Calculated properties

| compound | space group | functional | remark | excess enthalpy over a mechanical mixture of P1 Be2Ge2PSbAs2 and P1 Be2Si2PSbAs2 [meV/atom] |
|---|---|---|---|---|
| Be4Si3GeP2Sb2As4 | P1 | HSE06 | doubtful: it includes the strain energy of another functional's geometry | -1.813 |